(11$\bar{2}$0)-oriented CdHgSTe surface (space group R3m, No. 160), 4.4 Å thick film / DFT (LDA) / calculated band gap 1.60 eV
(11$\bar{2}$0)-oriented SrZnAlSi$_2$ surface (space group P3m1, No. 156), 8.3 Å thick film / PBE+D3 (remark: doubtful: it includes the strain energy of another functional's geometry) / surface energy 0.98 J/m2
Si$_2$CGe (space group R3m, No. 160) / DFT-PBE / density of states at the Fermi level 0.217 states/eV per atom / mean Fermi velocity 7.151 10⁵ m/s
ZnN2O6 (space group Pa-3) / DFT-PBEsol / energy of formation -0.67 eV/atom; vs measured: formation enthalpy = -495 kJ/mol
(001)-oriented NiB surface (space group Cmcm, No. 63), 7.4 Å thick film / DFT-PBEsol / work function 5.28 eV
(110)-oriented zinc-blende GaBi surface, 6.7 Å thick film / DFT-PBEsol / mean distance to the nearest neighbour 2.736 Å / distance between the film's outermost nuclei 5.004 Å / shortest distance between two atoms 2.732 Å
(110)-oriented WGeSi surface (space group I4mm, No. 107), 9.2 Å thick film / DFT-PBEsol / work function 4.47 eV
(100)-oriented Al$_3$B$_2$P$_5$ surface (space group Imm2, No. 44), 3.6 Å thick film / HSE06@PBE / calculated smallest direct gap 2.612 eV
SnGe$_3$Se$_2$Te$_2$ (space group Pm, No. 6), neutral Te-on-Se antisite defect (3-fold site), 32-atom host supercell / DFT-PBE / calculated widest gap near the Fermi level 0.291 eV / calculated gap between filled and empty levels 0.291 eV
hcp Pb (space group P63/mmc), (0001) surface, 17.5 Å film / DFT-PBEsol / density of states within about 0.2 eV of the Fermi level 0.504 states/eV per atom
(110)-oriented OsRuAs$_4$ surface (space group P2/m, No. 10), 8.0 Å thick film / DFT-PBE / mean distance to the nearest neighbour 2.412 Å / distance between the film's outermost nuclei 6.071 Å / shortest distance between two atoms 2.385 Å
GaAl3N4 (space group P3m1), (11-20) surface, 6.3 Å film / PBE+D4 / ionization energy 5.88 eV
Ge3C (space group P-3m1), Sb substituting for Ge (next to 4 Ge), 1 in 24 / DFT-PBE / density of states within about 0.4 eV of the Fermi level 0.184 states/eV per atom
Al$_3$InSb$_4$ (space group P$\bar{4}$3m, No. 215), As substituting for Sb, 1 of 16 replaced / DFT-PBEsol (remark: doubtful) / substitution energy -0.40 eV
Bi$_2$SbAsS$_4$I$_4$ (space group Pm, No. 6) / PET-OMat-S+D3(BJ) (machine-learned potential) / energy of formation -0.53 eV/atom
Li$_4$SSe (space group R$\bar{3}$m, No. 166) / DFT-PBE / calculated widest gap near the Fermi level 3.009 eV / calculated gap between filled and empty levels 3.009 eV
CaCN$_2$ (space group R$\bar{3}$m, No. 166), neutral interstitial Cu, 52-atom host supercell / DFT-PBE / net spin moment of the cell 1 μB / largest spin moment on one atom 0.156 μB
Ti$_2$CN (space group Pmmn, No. 59), Pb substituting for Ti (next to 2 C and 4 N), Pb doping level: 12.5% / DFT-PBE / density of states within about 0.4 eV of the Fermi level 0.359 states/eV per atom
Ta$_2$Nb$_4$C$_3$ (space group C2/m, No. 12) / DFT-r2SCAN / density of states within about 0.4 eV of the Fermi level 0.333 states/eV per atom
InAl$_3$O$_6$ (space group R3, No. 146) / HSE06@PBE / calculated band gap 5.17 eV
HfTiSi2O8 (space group I-4m2), neutral Si vacancy (site 1 of 2), 36-atom cell / RPBE (remark: doubtful: the moment doesn't fit the electron count, so bands are partly filled on this k-mesh) / net spin moment of the cell 0.988 μB / largest spin moment on one atom 0.697 μB
Al$_2$CTe (space group R3m, No. 160), Cd substituting for Al (4-fold site), 1 of 32 replaced / DFT-PBE (remark: doubtful: it includes the strain energy of another functional's geometry) / substitution energy 1.27 eV
Ge$_6$TeSe$_5$ (space group Cm, No. 8), neutral Ge-site vacancy (site 3 of 4), 36-atom host supercell / PBE+rVV10L / calculated widest gap near the Fermi level 0.328 eV / calculated gap between filled and empty levels 0.000 eV
rock-salt MgSe (space group Fm$\bar{3}$m, No. 225), neutral Se-site vacancy, 32-atom host supercell / DFT (LDA) / calculated widest gap near the Fermi level 0.818 eV / calculated gap between filled and empty levels 0.818 eV; vs measured: undoped MgSe (zinc blende, F-43m): band gap = 4.05 eV (300 K)
MgCdGe$_2$As$_4$ (space group I$\bar{4}$, No. 82) / DFT-PBE / energy of formation -0.18 eV/atom
NiPt$_5$GeSi$_5$ (space group Pm, No. 6) / DFT-PBE / density of states within about 0.4 eV of the Fermi level 0.234 states/eV per atom / energy of mixing from Ni6GeSi5 and Pt6GeSi5 in the Pm structure 17.87 meV/atom
(11$\bar{2}$0)-oriented Sn$_3$C$_2$Ge surface (space group P3m1, No. 156), 3.8 Å thick film / DFT-PBEsol / surface energy 0.74 J/m2
La$_2$O$_3$ (space group C2/m, No. 12), N substituting for O (12-fold site), biaxial ε$_∥$ = -4.5% on (11$\bar{2}$0), doping level 1/15 / DFT-PBEsol / net spin moment of the cell 1 μB / largest spin moment on one atom 0.689 μB
HfZrH4 (space group C2/m), neutral Zr vacancy, 24-atom cell / DFT-PBE / mean outward shift of the defect site's first shell of neighbours 0.012 Å / largest shift of a host atom 0.024 Å
TlSe-type InTlTe2 (space group I4/mcm), (101) surface, 8.1 Å film / DFT-PBEsol (remark: doubtful: the cells may differ in a second way, such as a distortion that only some of them made, so their differences needn't come from the stated change) / mean distance to the nearest neighbour 2.851 Å / distance between the film's outermost nuclei 8.165 Å / shortest distance between two atoms 2.656 Å
Sr$_2$Hf$_7$O$_{16}$ (space group R$\bar{3}$, No. 148), Nb substituting for Hf (6-fold site), 1 of 7 replaced / DFT-PBE / lattice constant a 6.396 Å / lattice constant c 26.67 Å / mean distance from the doped site to its 6 nearest neighbours 2.074 Å / change in volume per atom -0.619 %
B20 NiSi (space group P213), (001) surface, 8.9 Å film / DFT-PBEsol / work function 4.79 eV; vs measured: NiSi (Pnma): work function = 4.84 eV (approximate value)